r2SCAN+rVV10//rev-vdW-DF2 gives CH3CHC adsorbed on Ru(10-11) (remark: the same calculation in rev-vdW-DF2 missed its lab check) a formation energy (against CH4(g) and H2(g)) of 1.79 eV.
HSE06 (relaxed in HSE06) gives one added water molecule (whole or as two hydroxyls) in amorphous Ga-Zn oxide (Ga:Zn = 1:5) (at a site beside a void where it rests at charge 0 as two hydroxyls, with O bonded to Zn at 1.95 Å, Zn at 1.96 Å, and O bonded to Zn at 2.02 Å, Ga at 2.05 Å, Zn at 2.06 Å, Fermi level at the conduction band minimum, against water vapour) (remark: a learned potential made the glass; not checked against measurements, and a related check on crystals missed; without dispersion; one site in one model) a formation energy (charge 0) of -1.29 eV.
r2SCAN+rVV10//rev-vdW-DF2 predicts that C2H5 on the (111) surface of molybdenum (remark: the same calculation in rev-vdW-DF2 missed its lab check) has a formation energy (against CH4(g) and H2(g)) of 0.55 eV.
r2SCAN+rVV10//rev-vdW-DF2 gives adsorbed Al(C2H5)3Br on the Al-terminated γ-TiAl(110) surface (remark: the same calculation in rev-vdW-DF2 missed its lab check; the slab's lower magnetic state isn't used) a formation energy (against Al(s), HBr(g), CH4(g) and H2(g)) of 2.30 eV.
optB88-vdW//rev-vdW-DF2 gives CH2CH2CCCHCHC adsorbed on Ir(211) (remark: the same calculation in rev-vdW-DF2 missed its lab check) a formation energy (against CH4(g) and H2(g)) of 5.96 eV.
rev-vdW-DF2 gives Rh(CO)4 adsorbed on Rh(111) (remark: this method missed its lab check; a ligand is bound by another atom than usual) a formation energy (against Rh(s), CH4(g), H2O(g) and H2(g)) of 4.63 eV.
HISS predicts that interstitial H near the interfaces of the Si(001)/SiO2/Hf0.5Zr0.5O2 stack (6.5 Å into the Si from interface 1, the upper (001) face of Si against SiO2, bonded to 2 Si at charge +1, bonded to 1 Si at charge -1, Fermi level at the VBM of Si, against H2 molecules) (remark: one site in one model; its depth differs with its charge; not checked against measurements) has a formation energy (charge +1) of 0.66 eV.
DFT (r2SCAN) predicts that a C vacancy near the interface of SiO2 on 4H-SiC(11-20) (2.2 Å into the 4H-SiC from interface 2, at a site bonded to 4 Si, Fermi level at the VBM of 4H-SiC, against graphite) (remark: one site in one model; the defect moves or rebonds away from this site; not checked against measurements) has a formation energy (charge +1) of 0.47 eV and a formation energy (charge 0) of 1.76 eV.